First-principles data

At the r2SCAN level, an O atom (bonded to 3 In; 2.56 Å from the defect) at interstitial H (charge -1; as a hydroxyl; nearest metals Zn at 2.5 Å, In at 2.6 Å, In at 2.8 Å, Zn at 2.8 Å and In at 3.5 Å) in amorphous In-Zn oxide (In:Zn = 1:1) (remark: such values missed their lab check; a learned potential made the glass; it may ionize in a larger cell; metals trap two of the electrons, and in HSE06 such forms are almost never as stable as charge +1; includes a lasting rearrangement of the glass) shows a ¹⁷O quadrupole coupling C_Q (eQV_zz/h) of 5.96 MHz and a η_Q of 0.16.

At the PBEsol on rescaled r²SCAN geometries level, a freestanding (110) thin film (t = 3.11 nm) of CuAl₂ [I4/mcm] (29 atomic planes, both surfaces truncated at the Al plane 1.35 Å above the next Al plane, ordered array of 4.9 O adatoms per nm² on the upper surface, current in the [001] direction at 300 K) (remark: not checked against measurements) shows a width-normalized ballistic conductance of 27.6 G₀/nm, a ballistic conductance normalised to cross-sectional area of 0.685 ×10¹⁵ S/m², a Sharvin conductance per unit area relative to the bulk value of 0.599, a ratio of electrical conductivity to that of the bulk for a common constant relaxation time of 0.432 and a ballistic conductance relative to the clean film along the same crystal direction of 0.757.

According to HSE06, Sn_La in A-La₂O₃ (total magnetic moment 0 μB for q = -1 and 1 μB for q = -2, metastable configuration at q = -1) (remark: one charge is never the lowest (negative U); such values missed their lab check) has a ΔE_rel at q = -1, initial geometry q = -2 of 1.83 eV.

According to RPBE//rev-vdW-DF2, the reaction SiH2Cl2* → SiHCl2* + H* on Si-terminated TaSi2(10-12) precovered with 17.7 Ta per nm² (1.53 nm² cell) (remark: the surface itself rearranges; an adsorbed state may be short-lived; it may split as it lands; the layer has a lower arrangement that the search missed; the barrier may be far too high, as the path may not begin at the reactant's lowest pose; the saddle is mainly another motion than the bond's breaking; further bonds break past the saddle) has an E_TS − E_IS, with the adsorbed reactant as initial state of 2.85 eV.

At the r2SCAN level, indium interstitial in amorphous Ru₅₀Zr₅₀ (largest interstitial voids as initial sites, relaxed, arithmetic mean over sites) (remark: a learned potential made the glass) shows a Bader charge of In at rest of -0.38 e, an In Bader volume at the local minimum of 21.8 Å^3, an on-site magnetic moment of indium in its relaxed configuration of 0 μB and a shortest In–X distance (X = any atom), relaxed geometry of 2.77 Å.

At the rev-vdW-DF2 level, the surface reaction SiFCH₃* → CH₃* + SiF* on C54 TiSi₂(131) (Si/Ti termination, a < b < c setting) (remark: a reactant or product has no intact minimum) shows a stretched C-Si bond length in the TS geometry (bond breaking) of 3.97 Å, a magnitude of the TS imaginary frequency with the slab atoms held fixed of 48 1/cm and a net atomic Bader charges summed over the adsorbate in the transition state of -0.77 e.

According to DD-PBE0, H_i in a-In-Y-O (In:Y = 5:1) (remark: a learned potential made the glass; not checked against measurements) has a site-to-site standard deviation of the charge transition level ε(+1/-1) with the -1 state restricted to the hydride of 0.26 eV.

At the binary-encounter-Bethe (BEB) theory on G0W0 levels//ωB97X-D3(BJ) level, gaseous InMe2(NEtMe) (name: (ethylmethylamido)dimethylindium) (remark: not checked against measurements) shows a total ionisation cross section σ_ion for 50 eV electrons of 22.0 Å², a total ionisation cross section σ_ion for 70 eV electrons of 23.2 Å², a total ionisation cross section σ_ion for 100 eV electrons of 22.5 Å², a total ionisation cross section σ_ion for 200 eV electrons of 17.9 Å², a total ionisation cross section σ_ion for 500 eV electrons of 10.6 Å² and a total ionisation cross section σ_ion for 1000 eV electrons of 6.46 Å².

At the r²SCAN ΔSCF level, an O atom (of a hydroxyl; neighbours Zn at 2.04 Å (which has 5 O), Zn at 2.08 Å (4 O), In at 2.26 Å (5 O); H at 0.989 Å; 0.99 Å from the defect) at interstitial H (charge -1; as a hydroxyl; nearest metals Zn at 2.4 Å, Zn at 2.5 Å, In at 2.7 Å, In at 2.9 Å and In at 3.0 Å) in amorphous indium gallium zinc oxide with an atomic ratio of In:Ga:Zn = 2:1:2 (remark: a learned potential made the glass; it may ionize in a larger cell; metals trap two of the electrons, and in HSE06 such forms are almost never as stable as charge +1; includes a lasting rearrangement of the glass; without the cell's charged background, about 0.2 eV higher per unit of positive charge) shows an O 1s core-level shift (CLS) from the mean O binding energy in the pristine film of 0.60 eV.

According to PBEsol on r²SCAN+rVV10 geometries, a Pca2_1 HfO₂ (101) slab in vacuum (8 cation layers) (P ∥ c, 2 × (O → 2 F) per face, 36 Å² cell) (remark: not checked against measurements; includes the effect of the field from its faces' net charge; the bare film is only metastable; it may have no barrier to the lower form; only metastable) has a total-energy change per oxygen atom of the bare film replaced by 2 F, with uptake of HF and release of H₂O (exothermic if negative) of -2.439 eV.

According to ωB97M-V//ωB97X-D3(BJ), the gas-phase dissociative electron attachment e⁻ + In(NH2)(NHtBu)2 → In(NH2)(NHtBu)⁻ + NHtBu (remark: not checked against measurements) has a thermodynamic threshold energy at 0 K of 0.96 eV.

At the optB88-vdW//rev-vdW-DF2 level, the reaction Al(CH3)2* → Al(CH3)* + CH3* on Al-terminated Ni2Al3(10-11) (remark: this method puts whole depositions too far uphill) shows a reaction energy relative to isolated adsorbed species, without coadsorbate interactions of -0.70 eV.